PBE0-D3(BJ)//ωB97X-D3(BJ) gives the gas-phase ion-pair process e⁻ + PCl₂(SH) → PCl₂⁺ + SH⁻ + e⁻ (remark: not checked against measurements) a thermochemical threshold energy at 0 K of 9.12 eV.

ωB97M-V//ωB97X-D3(BJ) predicts that the gas-phase dissociative electron attachment e⁻ + CHF2CN → CF2CN⁻ + H (parent molecule: difluoroacetonitrile) (remark: not checked against measurements) has a thermochemical threshold energy at 0 K of 2.08 eV.